Simulation summary

Pt₂GeSi [Pm] | GGA-PBEsol | avg. distance from Pt to its 10 NNs: 2.703 angstrom